First-principles data

According to GGA-PBEsol, NiAg (space group R-3m) has a formation energy of 0.3 eV per atom.